Calculated properties

formula  system  theory  remark  average ΔE of reaction over the coverage range from zero to the present coverage [eV]  avg. reaction energy, initial coverage 6.8 nm⁻², final coverage as stated [eV]
(-111) surface of monoclinic ZrO2, bare at first, then loaded with 10.5 HCl per nm²  reaction HCl(g) → HCl(surface, split or whole), lateral cell area of 1.33 nm²  RPBE//r2SCAN+rVV10  not checked against measurements; a rebuilt layer, which a real surface needn't reach  -0.38  0.13